We ran DFT (PBEsol) on Ag2Cu3Al2 in C2/m (-1% uniaxial strain along [001]) and found that its DOS near EF (about ±0.2 eV) is 0.265 states/eV per atom, its strain energy per atom is 0.204 meV per atom and its uniaxial normal stress (compression negative) is -0.440 GPa. When Mg2Zr2Zn in I4/mmm is calculated with hybrid DFT (HSE06), the DOS near EF (about ±0.2 eV) is 0.542 states/eV per atom. We ran LDA (VWN) on LaPdSi in No. 187 (+1.2% uniaxial strain along [1-100]) and found that its DOS near EF (about ±0.2 eV) is 0.799 states/eV per atom and its ⟨vF⟩ is 3.602 10⁵ m/s. We ran DFT (r2SCAN) on CuZn3 in No. 139 and found that its DOS near EF (about ±0.2 eV) is 0.220 states/eV per atom, its ⟨vF⟩ is 11.69 10⁵ m/s, its direction-averaged Drude plasma frequency is 9.051 eV, its intraband plasma energy for polarisation parallel to the basal plane is 9.195 eV, its ωp ∥ c is 8.757 eV and its direction-averaged ρλ is 8.789 10⁻¹⁶ Ω m². We ran HSEsol on ZrPdNiGa in F-43m (on the lattice of ZrPdNiSn) (remark: doubtful: the cells may be in different spin or electronic states, so their differences needn't come from the stated change) and found that its DOS near EF (about ±0.2 eV) is 0.532 states/eV per atom. We ran TM on SrAuSi in I-4m2 and found that its DOS near EF (about ±0.2 eV) is 0.542 states/eV per atom. We ran DFT (PBEsol) on CuZr2N in R3m and found that its DOS near EF (about ±0.2 eV) is 0.464 states/eV per atom, its ⟨vF⟩ is 2.975 10⁵ m/s, its Voigt–Reuss–Hill shear modulus is 50.96 GPa, its E_VRH is 137.4 GPa, its stiffness matrix element C11 is 267.4 GPa and its stiffness matrix element C12 is 110.2 GPa. Experimentally, unstrained MnSe2 (cubic, Pa-3) has an ordered moment of 5 μB (for Mn, 4.2 K). When 1T-manganese diselenide (+1.5% biaxial strain in the (0001) plane) is calculated with optB86b-vdW, the DOS near EF (about ±0.2 eV) is 0.620 states/eV per atom, the ⟨vF⟩ is 2.744 10⁵ m/s, the spin polarisation near the Fermi level is -26.28 %, the largest atomic spin magnetic moment is 2.866 μB, the strain energy per atom is 1.644 meV per atom and the half-trace of the in-plane stress tensor (compression negative) is 0.883 GPa. When Pd3AgCu2 in P-3m1 (+3.6% shear strain between [11-20] and [0001]) is calculated with vdW-DF-cx, the DOS near EF (about ±0.2 eV) is 0.473 states/eV per atom. When C2W in No. 166 (on the lattice of WB2) is calculated with BEEF-vdW, the DOS near EF (about ±0.2 eV) is 0.401 states/eV per atom. We ran r2SCAN+SOC on CdCuLu in No. 194 and found that its DOS near EF (about ±0.2 eV) is 0.583 states/eV per atom. When AlGe in Cmc21 is calculated with TM, the DOS near EF (about ±0.2 eV) is 0.161 states/eV per atom and the ⟨vF⟩ is 10.41 10⁵ m/s. When Ag2BaSi2 in No. 139 is calculated with r2SCAN-L, the DOS near EF (about ±0.2 eV) is 0.370 states/eV per atom. We ran DFT (r2SCAN) on Mo5Ge2Si3 in P4/mmm and found that its DOS near EF (about ±0.2 eV) is 0.939 states/eV per atom. When CuGaMg in No. 107 is calculated with hybrid DFT (HSE06), the DOS near EF (about ±0.2 eV) is 0.253 states/eV per atom and the ⟨vF⟩ is 11.53 10⁵ m/s. When AgW in No. 129 is calculated with DFT (r2SCAN), the DOS near EF (about ±0.2 eV) is 0.363 states/eV per atom. We ran DFT (PBEsol) on Ag2BaO4Sn in No. 23 and found that its DOS near EF (about ±0.2 eV) is 0.054 states/eV per atom, its Voigt–Reuss–Hill shear modulus is 20.71 GPa, its E_VRH is 56.68 GPa, its Voigt-Reuss-Hill Poisson ratio ν_VRH is 0.368, its longitudinal acoustic velocity (polycrystalline average) is 3.809 km/s and its transverse wave speed cT in a polycrystalline solid is 1.740 km/s. We ran DFT (r2SCAN) on Cu3Au-type Pt3Sn (+0.5% biaxial strain in the (111) plane) and found that its DOS near EF (about ±0.2 eV) is 0.293 states/eV per atom, its ⟨vF⟩ is 3.181 10⁵ m/s, its strain energy per atom is 0.811 meV per atom and its half-trace of the in-plane stress tensor (compression negative) is 1.551 GPa. When Ca3CoC4 in C2/m is calculated with hybrid DFT (HSE06), the DOS near EF (about ±0.2 eV) is 0.209 states/eV per atom. When B2InSeZr4 in No. 187 (on the lattice of Zr4InC2Se) is calculated with DFT (r2SCAN), the DOS near EF (about ±0.2 eV) is 0.427 states/eV per atom. We ran hybrid DFT (HSE06) on SiTiZn2 in No. 123 (+1% biaxial strain in the (001) plane) and found that its DOS near EF (about ±0.2 eV) is 0.207 states/eV per atom, its ⟨vF⟩ is 8.569 10⁵ m/s, its strain energy per atom is 2.562 meV per atom and its half-trace of the in-plane stress tensor (compression negative) is 2.767 GPa. We ran WC on C3Si2Ta in No. 156 (on the lattice of TiSi2C3) and found that its DOS near EF (about ±0.2 eV) is 0.393 states/eV per atom. When HfNb2Mo in P4/mmm (+1.5% shear strain between [001] and [100]) is calculated with DFT (LDA), the DOS near EF (about ±0.2 eV) is 1.232 states/eV per atom and the ⟨vF⟩ is 4.126 10⁵ m/s. When CGe5Si2 in No. 156 (-0.75% uniaxial strain along [11-20]) is calculated with TASK, the DOS near EF (about ±0.2 eV) is 0.053 states/eV per atom.